DFT results

Q: What does PBE give for In2GaNAs2 [Imm2]?
A: The unit-cell parameter a is 3.921 Å, the lattice constant b is 12.23 Å, the unit cell dimension c is 5.609 Å, the D_calc is 5.720 g/cm3, the mean NN distance is 2.289 Å and the shortest bond length from In to its first coordination sphere is 2.199 Å.

Q: What does PBEsol give for hexagonal intermetallic CoZn [P-6m2] ((0001) plane strained biaxially by +2.25%)?
A: The unit-cell parameter a is 2.615 Å, the D_calc is 8.621 g/cm3, the mean NN distance is 2.523 Å and the maximum first-shell bond length around cobalt is 2.615 Å.

Q: What does PBEsol give for orthorhombic SnSi2O6 [C222] (at p = 2 GPa)?
A: The unit-cell parameter a is 5.198 Å, the lattice constant b is 9.399 Å, the unit cell dimension c is 5.845 Å, the D_calc is 3.151 g/cm3, the mean NN distance is 1.648 Å and the ⟨d⟩ from the Sn site to its 4 NNs is 1.923 Å.

Task: estimate the PBEsol result for orthorhombic GeSiO4 [Cmmm] (+2.4% uniaxial deformation along [001]).
Answer: unit-cell parameter a 6.011 Å, lattice constant b 6.089 Å, unit cell dimension c 2.852 Å, D_calc 5.241 g/cm3, mean NN distance 1.812 Å and shortest bond length from Ge to its first coordination sphere 1.879 Å

Q: What does PBEsol give for In3PSb2 [Imm2] (+1.5% uniaxial strain along [100])?
A: The unit-cell parameter a is 4.525 Å, the lattice constant b is 13.38 Å, the unit cell dimension c is 6.238 Å, the D_calc is 5.443 g/cm3, the mean NN distance is 2.649 Å and the shortest bond length from Sb to its first coordination sphere is 2.807 Å.

Task: estimate the PBEsol result for rhombohedral aluminum indium nitride Al3InN4 [R-3m] (at p = 20 GPa).
Answer: unit-cell parameter a 2.895 Å, unit cell dimension c 28.74 Å, D_calc 6.014 g/cm3, mean NN distance 2.028 Å and ⟨d⟩ from the Al site to its 6 NNs 2.009 Å

Task: estimate the PBEsol result for MgAgZn2 [Fm-3m].
Answer: unit-cell parameter a 6.318 Å, D_calc 6.924 g/cm3, mean NN distance 2.736 Å, shortest bond length from Zn to its first coordination sphere 2.736 Å and maximum first-shell bond length around zinc 2.736 Å

Q: What does PBE give for cubic ZrO2?
A: The unit-cell parameter a is 5.102 Å, the D_calc is 6.163 g/cm3, the mean NN distance is 2.209 Å, the shortest bond length from Zr to its first coordination sphere is 2.209 Å and the maximum first-shell bond length around zirconium is 2.209 Å.
In the lab, ZrO2 (Fm-3m) shows a = 5.08 Å (fluorite) and a density of 5.89 g/cm³ (cubic, single crystal).

Q: What does r2SCAN give for monoclinic Si8CGe7 [C2] ((001) plane strained biaxially by +1.5%)?
A: The unit-cell parameter a is 12.20 Å, the lattice constant b is 5.469 Å, the unit cell dimension c is 10.72 Å, the D_calc is 3.875 g/cm3, the mean NN distance is 2.257 Å and the shortest bond length from Si to its first coordination sphere is 1.981 Å.

Task: estimate the PBEsol result for rhombohedral lithium cobalt manganese oxide Li2CoMn3O8 [R3m] ((0001) plane strained biaxially by +1%).
Answer: unit-cell parameter a 5.748 Å, unit cell dimension c 13.98 Å, D_calc 4.552 g/cm3, mean NN distance 1.892 Å, shortest bond length from Co to its first coordination sphere 1.884 Å and maximum first-shell bond length around cobalt 1.948 Å

Q: What does r2SCAN give for monoclinic zirconium tin oxide ZrSnO4 [C2]?
A: The unit-cell parameter a is 10.50 Å, the lattice constant b is 5.737 Å, the unit cell dimension c is 9.870 Å, the D_calc is 3.066 g/cm3, the mean NN distance is 1.944 Å and the conventional unit-cell parameter β is 93.46 °.

Task: estimate the r2SCAN result for rhombohedral Ga2TeS [R-3m] ((10-10) plane strained biaxially by +0.5%).
Answer: unit-cell parameter a 3.931 Å, unit cell dimension c 19.23 Å, D_calc 5.762 g/cm3, mean NN distance 2.726 Å, shortest bond length from S to its first coordination sphere 2.677 Å and maximum first-shell bond length around sulfur 2.703 Å

Q: What does PBEsol give for orthorhombic intermetallic Fe3CoPt3Ni5 [Pmmm]?
A: The unit-cell parameter a is 3.635 Å, the lattice constant b is 3.654 Å, the unit cell dimension c is 10.79 Å, the D_calc is 12.80 g/cm3, the mean NN distance is 2.512 Å and the shortest bond length from Pt to its first coordination sphere is 2.560 Å.

Q: What does PBE+U give for cubic praseodymium iron cobalt oxide PrFe4Co3O12 [Im-3]?
A: The unit-cell parameter a is 7.497 Å.

Q: What does PBE+D3(BJ) give for 1T-TaS2 (-1% uniaxial deformation along [1-100])?
A: The unit-cell parameter a is 3.304 Å, the unit cell dimension c is 5.793 Å, the D_calc is 7.386 g/cm3, the mean NN distance is 2.460 Å, the shortest bond length from Ta to its first coordination sphere is 2.460 Å and the maximum first-shell bond length around tantalum is 2.465 Å.
Experimentally, unstrained TaS2 (1s, P-3m1) has a density of 7.16 g/cm³ (x-ray). Experimentally, unstrained TaS2 (α, CdI2 type, P-3m1) has a = 3.35, c = 5.86 Å.

Q: What does LDA give for rhombohedral GaBAsSb [R3m]?
A: The unit-cell parameter a is 3.269 Å, the unit cell dimension c is 24.77 Å, the D_calc is 6.023 g/cm3, the mean NN distance is 2.233 Å, the shortest bond length from As to its first coordination sphere is 1.996 Å and the maximum first-shell bond length around arsenic is 1.996 Å.

Q: What does r2SCAN give for tetragonal vanadium molybdenum sulfide V2MoS6 [P42/mnm]?
A: The unit-cell parameter a is 5.737 Å, the unit cell dimension c is 9.727 Å, the D_calc is 4.048 g/cm3, the mean NN distance is 2.272 Å, the shortest bond length from Mo to its first coordination sphere is 2.369 Å and the maximum first-shell bond length around molybdenum is 2.498 Å.

Q: What does PBEsol give for tetragonal calcium gallium zirconium oxide CaGa2ZrO6 [I-42m] (at p = 5 GPa)?
A: The unit-cell parameter a is 5.229 Å, the unit cell dimension c is 7.589 Å, the D_calc is 5.870 g/cm3, the mean NN distance is 1.996 Å and the ⟨d⟩ from the Ga site to its 6 NNs is 1.932 Å.

Q: What does PBEsol give for triclinic SnGeSeS3 [P1]?
A: The unit-cell parameter a is 5.685 Å, the lattice constant b is 5.787 Å, the unit cell dimension c is 6.229 Å, the D_calc is 3.861 g/cm3 and the mean NN distance is 2.286 Å.

Q: What does PBE give for orthorhombic tin germanide SnGe [Pmm2] (-1% uniaxial deformation along [010])?
A: The unit-cell parameter a is 4.388 Å, the lattice constant b is 4.347 Å, the unit cell dimension c is 12.49 Å, the D_calc is 5.335 g/cm3, the mean NN distance is 2.654 Å and the shortest bond length from Sn to its first coordination sphere is 2.676 Å.

Task: estimate the PBEsol result for monoclinic B2Nb2SO7 [Cm] ((010) plane strained biaxially by -1%).
Answer: unit-cell parameter a 8.537 Å, lattice constant b 6.283 Å, unit cell dimension c 5.546 Å, D_calc 4.944 g/cm3, mean NN distance 1.595 Å and shortest bond length from S to its first coordination sphere 1.875 Å

Task: estimate the PBEsol result for rhombohedral scandium indium oxide ScInO3 [R3c].
Answer: unit-cell parameter a 5.410 Å, unit cell dimension c 14.44 Å, D_calc 5.657 g/cm3 and mean NN distance 2.074 Å

Task: estimate the r2SCAN result for monoclinic Cd5Se2Te3 [Cm].
Answer: unit-cell parameter a 14.98 Å, lattice constant b 4.528 Å, unit cell dimension c 11.06 Å, D_calc 5.622 g/cm3, mean NN distance 2.732 Å and conventional unit-cell parameter β 119.7 °

Task: estimate the PBEsol result for rhombohedral aluminum gallium tungsten oxide Al3Ga3WO12 [R3] (at p = 3 GPa).
Answer: unit-cell parameter a 8.710 Å, unit cell dimension c 8.148 Å, D_calc 6.197 g/cm3, mean NN distance 1.881 Å, shortest bond length from Al to its first coordination sphere 1.842 Å and maximum first-shell bond length around aluminum 2.017 Å